First-principles data

compound  symmetry  case  functional  remark  result
gas-phase dissociative ionization e⁻ + InCl(NMe2)2 → In(NMe2)2 + Cl⁺ + 2 e⁻  -  -  r2SCAN-D4//ωB97X-D3(BJ)  not checked against measurements  minimum energy thermochemically required for the reaction at 0 K 16.85 eV
wurtzite beryllium monoxide  -  C-for-Be substitution, charge +2, no free-carrier scattering, averaged over directions  r2SCAN + T-matrix and Boltzmann transport  this method missed its lab check on dopants that give free carriers; the defect's scattering is probably a little low  phonon thermal conductivity at 300 K and a defect density of 1 × 10¹⁷ cm⁻³ 353 W/(m K); κ_lat(300 K) at a defect concentration of 1×10¹⁸ cm⁻³ 347 W/(m K); lattice thermal conductivity (LTC) with 1 × 10^19 defects/cm^3 at T = 300 K 304 W/(m K); κ_latt(300 K) at a defect concentration of 1×10²⁰ cm⁻³ 176 W/(m K); 300 K lattice thermal conductivity at a defect density of 1E21 cm-3 85.9 W/(m K)
clean (10-10)-oriented AlN surface  -  surface N atom (bonded to 3 Al, and to In of the adsorbate; level with the adsorbate-free surface's top heavy atom; one of 2 alike) beside intact adsorbed InMe3, coverage 1.08 per nm²  r2SCAN on r2SCAN+rVV10 geometries  partly dissociated, with a bond stretched by over 18%; at best metastable, as a reacted form is lower  atoms-in-molecules (AIM) charge on N in the ground state -2.22 e; Q_Bader of N (final state, incl. core-hole charge) -1.69 e
iridium (Ir)  Fm-3m, cubic  under a constant hydrostatic pressure of 8 GPa, in tension along [111], other stresses relaxed, stress and strain counted from the hydrostatic state  RPBE  past the first instability in r2SCAN  true tensile stress σ at ε = 10% 43.7 GPa; true tensile stress σ at ε = 12.5% 47.8 GPa; true tensile stress σ at ε = 15% 49.7 GPa; true tensile stress σ at ε = 17.5% 50.4 GPa; true tensile stress σ at ε = 20% 50.3 GPa; true tensile stress σ at ε = 22.5% 49.1 GPa
bare anatase TiO2(101)  -  ordered monolayer of the phosphonic acid C11H25O4P (R-PO(OH)2 → RPO3H* + H*, R = 11-hydroxyundecyl, H* on a surface anion), 2.58 molecules per nm², 1 per cell  rev-vdW-DF2  not checked against measurements  reaction energy per molecule relative to the uncoated surface and gas-phase molecules (negative = favorable) -3.10 eV; ΔE_rxn per unit area (vs uncoated surface + gas, negative if exothermic) -8.0 eV/nm²
amorphous In-Ga-Zn oxide (In:Ga:Zn = 2:3:1)  -  O atom (bonded to 1 In and 2 Ga; 2.71 Å from the defect) at an O vacancy holding one H (charge +1; as H on metal; the missing O was bonded to 2 In and 1 Ga; nearest metals Ga at 1.7 Å, In at 2.1 Å, In at 3.3 Å, In at 3.5 Å and Ga at 3.6 Å)  r²SCAN  such values missed their lab check; a learned potential made the glass  C_Q (e²qQ/h) of ¹⁷O 5.26 MHz; EFG tensor asymmetry 0.28
interstitial C at the Σ = 51 asymmetric grain boundary (1 -4 0)/(-10 -2 7) (48.9°) in bcc-Mo  -  site ranked 3 of 123 from the most stable by a learned potential, 0.81 solute atoms per nm²  LAK + Landauer transport  the same calculation in r2SCAN missed its lab check on pure metals' clean boundaries  increase in resistance-area product over the clean boundary 0.042 fΩ m²; specific resistance (resistance × area) 1.11 fΩ m²; average reflection probability R for electrons incident from the (1 -4 0) grain 57.4 %; average reflection probability R for electrons incident from the (-10 -2 7) grain 55.4 %; Landauer G/A 0.5091 ×10¹⁵ S/m²
unsupported defect-free monolayer hexagonal BN carrying a single phosphorus atom  -  where it lands  HSE06-D3(BJ) on r2SCAN+rVV10 geometries  -  M_tot (spin) 3 μB; calculated HOMO–LUMO gap at the Γ point in a periodic sheet of 72 atoms 3.55 eV
amorphous 4:2:3 indium-gallium-zinc oxide  -  Zn atom (bonded to 4 O; 3.34 Å from the defect) at interstitial H (charge -1; as H on metal; nearest metals In at 1.9 Å, In at 2.1 Å, In at 3.0 Å, Zn at 3.3 Å and Ga at 3.6 Å)  r²SCAN  not checked against measurements; a learned potential made the glass; usually not the lowest form at this charge; without the cell's charged background, about 0.2 eV higher per unit of positive charge; with the core hole its sign may differ  initial-state Zn 1s core-level binding energy shift relative to the Zn average in the defect-free film 0.18 eV; initial-state Zn 1s core-level shift (CLS) from the same atom's binding energy in the pristine structure -0.07 eV
reduced-density amorphous InGaZnO4 (ρ = 5.53 g cm⁻³)  -  O atom (bonded to 1 In, 1 Ga and 2 Zn; 3.15 Å from the defect) at interstitial H (charge +1; as a hydroxyl; nearest metals In at 2.6 Å, In at 2.6 Å, Zn at 2.8 Å, Ga at 3.0 Å and Ga at 3.0 Å)  r²SCAN  not checked against measurements; a learned potential made the glass; without the cell's charged background, about 0.2 eV higher per unit of positive charge; with the core hole its sign may differ  initial-state O 1s core-level binding energy shift relative to the O average in the defect-free film 0.44 eV; initial-state O 1s core-level shift (CLS) from the same atom's binding energy in the pristine structure 0.36 eV
CsCl-type RuAl(110) / MnP-type NiSi(010) junction  -  listed from the bottom up, matched at 9:4 surface cells, strained by up to 2%, each crystal's close-packed rows turned from the last one's by 9°  r²SCAN  this method missed its lab check; an idealized interface; it has moments that may be an artifact; a lower structure may exist  W_adh for RuAl (bottom)/NiSi (top) 4.17 J m-2
β-Si3N4(0001) with 6.0 × 10¹⁴ cm⁻² OH and 6.0 × 10¹⁴ cm⁻² NH  -  reaction N-H* + Hf(OtBu)4 → N-Hf(OtBu)3* + tBuOH (Hf(OtBu)4 = tetrakis(tert-butoxo)hafnium), 1.50 nm² cell, gas at 10 Pa  transition-state theory on rev-vdW-DF2//r2SCAN+rVV10  this method missed its lab check on sticking probabilities; a higher saddle may lie on the way; the slab has a lower form; with estimated vibrations  log10 of the site-normalized net reaction rate in s⁻¹ at 150 °C, with competing channels neglected -16.8; log10 of the site-normalized net reaction rate in s⁻¹ at 250 °C, with competing channels neglected -14.9; log10 of the site-normalized net reaction rate in s⁻¹ at 350 °C, with competing channels neglected -13.6; log10 of the site-normalized net reaction rate in s⁻¹ at 450 °C, with competing channels neglected -12.6
H:Si0.5Ge0.5(100)-(2×1) with both atoms of every dimer singly H-terminated  -  C atom (in C3H7O; bonded to H, O and 2 C) of reacted acetone (turned into C3H7O (with H from the slab, on Si)), coverage 0.82 per nm²  r2SCAN on r2SCAN+rVV10 geometries  one random arrangement of the alloy; other products may be lower  atoms-in-molecules (AIM) charge on C in the ground state 0.50 e; Q_Bader of C (final state, incl. core-hole charge) -0.60 e; adsorbate's uptake of Bader electrons in response to core ionisation (overstates the charge transfer) 0.17
2H-MoSe2 (P63/mmc) with Cl on 6.25% of the Se sites (2.0×10²¹ cm⁻³)  -  bulk layered crystal, periodic array of neutral dopants, at the undoped r2SCAN+rVV10 lattice, no spin-orbit coupling  r2SCAN on r2SCAN+rVV10 geometries  not checked against measurements  E_F − E_C (rigid-band approximation, undoped host at the same electron concentration) 0.228 eV; rigid-band DOS at E_F of the host at the same n-type carrier concentration 2e+22 per eV per cm³
two-atom system of uncharged N and Tc in free space  -  lowest electronic state found, relative to the separate atoms  scalar-relativistic CCSD(T)  not checked against measurements  V(r = 0.3 Å) 2413.5 eV; V(r = 0.35 Å) 1637.2 eV; V(r = 0.4 Å) 1150.2 eV; V(r = 0.45 Å) 833.9 eV; V(r = 0.5 Å) 619.0 eV; V(r = 0.6 Å) 350.7 eV
Ge(100)-(2×1), with one OH and one H on each dimer, and every OH on the same side of the row  -  band of the C-C stretch of CH3 bonded to C (mixed with the N-C stretch of CH3 bonded to N; the higher in wavenumber of 2 such; one mode per cell) at the reacting site after the step O-H* + Hf(NEtMe)4 → O-Hf(NEtMe)3* + HNEtMe, 1.3 nm² cell  rev-vdW-DF2  the product may have lower forms  average length of the bonds undergoing the stretching vibration 1.521 angstrom
two-atom system of uncharged Cu and Hg in free space  -  lowest electronic state found, head-on collision, by centre-of-mass energy  scalar-relativistic Hartree-Fock  not checked against measurements  r_min(E = 1 eV) 2.266 angstrom; r_min(E = 3 eV) 1.978 angstrom; r_min(E = 10 eV) 1.688 angstrom; r_min(E = 30 eV) 1.429 angstrom; r_min(E = 100 eV) 1.148 angstrom; r_min(E = 300 eV) 0.898 angstrom
breakdown of CH2C(O)CHCO already adsorbed on ruthenium (0001) into CH2C(CH)O* and CO*  -  -  rev-vdW-DF2  -  breaking C–C bond length in the transition state 1.64 angstrom; absolute value of the transition-state imaginary frequency, frozen slab 149 1/cm; Bader charge on the adsorbate in the transition state (net) -0.90 e; zero-point vibrational energy correction to the forward reaction barrier -0.08 eV
Hf/1T-SnS2 monolayer with one upper-face S monovacancy (one Hf atom, no substrate)  -  -  r2SCAN+rVV10  not checked against measurements; may not be converged; the highest hop lies on one face, not in the crossing; a lower state that displaces an atom of the sheet isn't counted  through-plane migration barrier across the sheet from the deepest site 3.30 eV
the reaction CCHC* → CHC* + C* on Rh(111) precovered with 13.9 O per nm²  -  1.01 nm² cell  RPBE//rev-vdW-DF2  not checked against measurements; the surface itself rearranges; the layer rearranges into a higher form than its reference, and a lower one may exist; an adsorbed state may be short-lived; an adsorbed atom has sunk below the surface  reaction energy with each species adsorbed separately 0.02 eV
bixbyite In2O3  Ia-3  Cr on In's site, C2-symmetric In site, charge +1, 2 unpaired electrons, no free-carrier scattering, 1e20 defects/cm³  PBEsol (partly with r2SCAN force constants) + T-matrix and Boltzmann transport  the same calculation in r2SCAN missed its lab check on dopants that give free carriers; the defect's scattering is probably a little low; leaves out scattering by the defect's spin or reorientation  average defect scattering rate of 0.5 THz phonons from the force-constant difference alone 0.0098 ns⁻¹; average defect scattering rate of 1 THz phonons from the force-constant difference alone 0.19 ns⁻¹; average defect scattering rate of 1.5 THz phonons from the force-constant difference alone 1.1 ns⁻¹; average defect scattering rate of 2 THz phonons from the force-constant difference alone 4.6 ns⁻¹; average defect scattering rate of 3 THz phonons from the force-constant difference alone 33 ns⁻¹; average defect scattering rate of 4 THz phonons from the force-constant difference alone 43 ns⁻¹
HBr-covered Si(100), 5.1 molecules/nm² adsorbed on the clean p(2×2) buckled-dimer reconstruction  -  removal of one surface atom as SiBr4(g), 1.18 nm² cell  RPBE//r2SCAN+rVV10  not checked against measurements; a rebuilt layer, which a real surface needn't reach; an upper bound  energy required for removal at the least strongly held site found, any ligands being taken from the surface 2.60 eV
niobium monoarsenide (NbAs)  I4_1md, tetragonal  free-standing 0.59 nm thick (001) film, 4 atomic layers, unlike faces with the top one Nb-terminated, with 8.3 F atoms/nm² adsorbed in an ordered layer on the top face  PBEsol + non-self-consistent spin-orbit coupling on rescaled r2SCAN geometries  functionals differ widely on its moments  DOS(E_F) normalised by the number of atoms in the conductor 0.712 states/(eV atom)
amorphous HfO2 with 6.7 OH per nm²  -  reaction [I]* + HfCp(NMe2)3 → NMe2* + [I]Hf(C5H5)(NMe2)2 (HfCp(NMe2)3 = (cyclopentadienyl)tris(dimethylamido)hafnium) at a full inhibitor layer of iodoethane (bound by EtI → C2H5* + I*; 1.7 per nm²), less one molecule per cell,, 1.19 nm² cell  rev-vdW-DF2//r2SCAN+rVV10  not checked against measurements; in the adsorbed product the ligand only bridges to the surface; one patch of a glass that a learned potential made  energy of the adsorbed products relative to the separated reactants 0.07 eV